First-principles data

Compound  Symmetry  Case  Method  Remark  Result
low-density a-InGaZnO4 (ρ = 4.75 g/cm³)  -  O atom (bonded to 2 In and 1 Ga at 1.84 to 2.10 Å), melt-quench model no. 8, without defects  LAK on r2SCAN geometries  such values missed their lab check; a learned potential made the glass  quadrupole coupling C_Q of ¹⁷O 3.81 MHz
the gas-phase ion-pair formation e⁻ + ZnEt2 → ZnEt⁻ + C2H5⁺ + e⁻  -  -  PBE0-D3(BJ)//ωB97X-D3(BJ)  not checked against measurements  thermochemical threshold energy at 0 K 10.12 eV
model SiOCH: methylated a-SiO2, 2.8 Si-CH3 nm⁻², 1.4 OH nm⁻²  -  reaction O-H* + HfCl4 → O-HfCl3* + HCl at a full inhibitor layer of acetic acid (bound by AcOH + OH* → C2H3O2* + H2O; 0.7 per nm²), A = 1.45 nm² per cell  r2SCAN+rVV10  one patch of a glass that a learned potential made; the slab may have a lower form  reacting H-Cl distance at the transition state 1.38 Å; reacting Hf-O distance at the transition state 2.01 Å; reacting O-H distance at the transition state 1.50 Å; reacting Hf-Cl distance at the transition state 2.83 Å
a (100) superlattice of rutile TiO2 and SiO2  -  5 and 1 cation planes in turn, stress-free, space group P2/m, the ideal rutile cell's axes  PBEsol on r2SCAN+rVV10 geometries  not checked against measurements  mean Born effective charge of Ti along a 5.53 e; mean Born effective charge of Ti along b 5.62 e; mean Born effective charge of Ti along c 7.63 e; mean Born effective charge of Si along a 6.11 e; mean Born effective charge of Si along b 5.28 e; mean Born effective charge of Si along c 4.26 e
atomic C adsorbed on Ru(0001) precovered with 9.8 CO per nm²  -  1.02 nm² cell  r2SCAN+rVV10//rev-vdW-DF2  the same calculation in rev-vdW-DF2 missed its lab check on clean surfaces  formation energy (against CH4(g) and H2(g)) 1.75 eV; change in adsorption energy from the clean surface (positive if weaker) 0.62 eV
Si(001)-2×1 with adsorbed H on all spectator sites  -  band of the umbrella of GeH3 bonded to Ge (mixed with the umbrella of GeH3 bonded to Si; one mode per cell) at the reacting site after the step Ge2H6(g) → GeH3* + GeH3* (at neighbouring atoms of two dimers in one row (bare Si and bare Ge)), in-plane cell area of 2.4 nm²  rev-vdW-DF2  the product may have lower forms  harmonic wavenumber 736 cm-1
interstitial H in a stack of orthorhombic Hf0.5Zr0.5O2 between W(001) electrodes with 6.0 more O per nm²  -  0.9 angstrom from the electrode's outer atomic plane at interface no. 2, 7.5×10¹³ per square centimetre  PBEsol  one site in one model; only its sign was checked against measurements  shift of the electron barrier (positive if the effective work function rises) 0.08 eV
an isolated pair of neutral O and Ta atoms  -  lowest electronic state found, relative to the separate atoms  scalar-relativistic LDA  not checked against measurements; lacks spin-orbit coupling, which matters here  interaction energy (1.4 Å apart) -6.364 eV; interaction energy (1.5 Å apart) -8.850 eV
α-aluminum oxide  R-3c  substitutional phosphorus impurity at the aluminum site (P_Al), 1E20 defects/cm3 of charge -2, P relaxes away from the ideal site, phonon scattering by carriers not included  PBEsol (partly with r2SCAN force constants) + T-matrix and Boltzmann transport  the same calculation in r2SCAN missed its lab check on dopants that give free carriers; the defect's scattering is probably a little low  mean phonon-defect scattering rate from the force-constant change alone (2 THz) 2.4 ns⁻¹; mean phonon-defect scattering rate from the force-constant change alone (3 THz) 13 ns⁻¹; mean phonon-defect scattering rate from the force-constant change alone (4 THz) 130 ns⁻¹; mean phonon-defect scattering rate from the force-constant change alone (6 THz) 270 ns⁻¹; mean phonon-defect scattering rate from the force-constant change alone (8 THz) 230 ns⁻¹; mean phonon-defect scattering rate from the force-constant change alone (12 THz) 240 ns⁻¹
amorphous InGaZnO_x (In/Ga/Zn molar ratio 1/3/6)  -  O atom (bonded to 1 Ga and 3 Zn; 3.76 Å from the defect) at interstitial H (charge +1; as a hydroxyl; nearest metals Ga at 2.4 Å, Zn at 2.6 Å, Zn at 2.7 Å, Zn at 2.8 Å and Ga at 3.2 Å)  HSE06 on r2SCAN geometries  such values missed their lab check; a learned potential made the glass; the sign means little, as η is near 1  quadrupole coupling C_Q of ¹⁷O -3.30 MHz
N_O in amorphous In-Ga-Zn-O (In:Ga:Zn = 1:2:1)  -  where the host O atom was bonded to Ga at 1.95 and 1.98 Å, to Zn at 2.03 Å and to In at 2.16 Å  HISS  a learned potential made the glass; not checked against measurements, and a related check on crystals missed; one site in one model  reaction energy of filling the O vacancy (negative if favourable) (from ½N2, charge 0 when empty and -1 when filled, Fermi level at the conduction band minimum) -0.92 eV; reaction energy of filling the O vacancy (negative if favourable) (from ½N2, charge +2 when empty and -1 when filled, Fermi level at the conduction band minimum) -1.96 eV
Sn-doped polar orthorhombic (Pca2_1) ZrO2 with Sn on 3.12% of the cation sites and uncompensated vacancies on 1.56% of the O sites  -  0 GPa, one Zr31SnO63 quasirandom supercell, spatially uniform +P to −P switching, tetragonal pathway  LDA  not checked against measurements  switching barrier 38.2 meV per formula unit; energy of the reversed state relative to the start, with the dopants left in place 27.7 meV per formula unit; spontaneous polarization (half the charge switched along c) 51.5 μC/cm²
Pd substituted at the Ti position in non-crystalline Ti42C17N41  -  sample mean, one value per site  RPBE on r2SCAN geometries  not checked against measurements; a learned potential made the glass; some hops end in hardly any well; some hops differ from the host atom's; sites were chosen for an easy hop of the host's atom  activation energy of the vacancy hop relative to Ti's own (barrier difference less binding) -0.90 eV
Sn adsorbed on free-standing single-layer 2H-MoS2  -  -  rev-vdW-DF2  not checked against measurements  binding energy of the free neutral atom to the sheet (positive if bound) 1.22 eV
single Nb adatom on the Si-terminated (10-11) surface of C40-NbSi2  -  as-cleaved surface cell kept, top atoms shifted to the lowest minimum found  RPBE  the same calculation in r2SCAN missed its lab check on pure metals' adatoms; its lowest form is Nb on Si's site plus Si adatom; a lower path may exist; this form of the face wouldn't be stable in equilibrium  migration barrier (along [010]) 1.28 eV; activation energy of diffusion, formation plus migration (along [010], stoichiometric crystal at 300 °C) 2.35 eV; migration barrier counted from the lowest metastable state on its path (along [010]) 1.23 eV; saddle-point energy relative to the unreconstructed defect (along [010]) 1.20 eV; migration barrier (across [010]) 1.74 eV; activation energy of diffusion, formation plus migration (across [010], stoichiometric crystal at 300 °C) 2.81 eV
perovskite SrGeO3  -  stress-free, space group Pm-3m, pseudocubic axes a ≤ b ≤ c  r2SCAN+rVV10  not checked against measurements; its symmetry isn't settled; the gap is narrow, which makes responses unsure; from finite fields, so perhaps 2-3% low  optical permittivity along a 4.19; optical permittivity along b 4.19; optical permittivity along c 4.20
negative-ion formation pathway Si(SiCl3) + e⁻ → SiCl3⁻ + Si in the gas phase  -  -  r2SCAN-D4//ωB97X-D3(BJ)  not checked against measurements  thermochemical threshold energy at 0 K 0.02 eV
oxygen vacancy near the a-Al2O3/a-In3GaZn2O8 interface  -  1.4 Å into the amorphous Al2O3 from interface 2, total charge 0, reaction: the O vacancy + H2 → 2 H on its cations  r2SCAN  one path at one site in one model; the reactants have a lower arrangement; not checked against measurements  forward barrier 0.68 eV; reaction energy (final less initial state) -1.62 eV
surface V_Ru on RuSi(110) (CsCl prototype, Ru/Si termination)  -  unreconstructed surface  PBEsol  the same calculation in r2SCAN missed its lab check on pure metals' adatoms  migration barrier (along [001]) 2.06 eV; activation energy of diffusion, formation plus migration (along [001], stoichiometric crystal at 300 °C) 2.47 eV; migration barrier (across [001]) 3.41 eV; activation energy of diffusion, formation plus migration (across [001], stoichiometric crystal at 300 °C) 3.81 eV
gas-phase ionizing electron–CHF2CF2CH2F collision yielding F + CHF2CF2CH2⁺ + 2e with the ion in a rearranged structure  -  parent molecule: 1,1,2,2,3-pentafluoropropane  ωB97M-V//ωB97X-D3(BJ)  -  thermochemical threshold energy at 0 K 12.54 eV
bare NiAl (110) substrate  -  surface Ni atom (bonded to 6 Al and 4 Ni, and to Mo of the adsorbate; 0.1 Å below the adsorbate-free surface's top heavy atom; one of 2 alike) beside reacted Mo(CO)6 (split into C5MoO5 (on Al and Ni) and CO (on Ni)), adsorbed at a surface density of 1.08 × 10¹⁴ per cm²  RPBE ΔSCF on r2SCAN+rVV10 geometries  its lab check passed, but had no case like this; other products may be lower  core-level Ni 2p3/2 binding energy (from the Fermi level, calibrated to one measured line) 852.58 eV; core-level Ni 2p3/2 binding-energy shift (relative to the substrate's own line) -0.29 eV
aqueous cleavage of the Si-Si bond of SiH-Si across the dimer of a nine-atom cage cut from Si(100) and capped with H (a cluster model of silicon) by F⁻  -  3 additional explicit water molecules, 1 M etchant, associative mechanism  LC-ωPBE-D3(BJ)/SMD//B3LYP-D4  this method missed its lab check  Gibbs energy of the product complex relative to the separated reactants (25 °C) -7.6 kJ/mol
4-layer stack of WSi2N4 in AbBcBbA BcCaCcB CaAbAaC AbBcBbA stacking  -  site letters run upward through the stack, cations lowercase and anions uppercase  HSE06 on r2SCAN+rVV10 geometries  not checked against measurements  mean electrostatic potential at layer 2's atoms minus layer 1's (from the bottom) 131.1 mV; mean electrostatic potential at layer 3's atoms minus layer 2's (from the bottom) 130.0 mV; mean electrostatic potential at layer 4's atoms minus layer 3's (from the bottom) 123.6 mV
CNH2 on N/Ti-terminated TiN(100)  -  -  r2SCAN+rVV10//rev-vdW-DF2  the same calculation in rev-vdW-DF2 missed its lab check  formation energy (against CH4(g), NH3(g) and H2(g)) 3.02 eV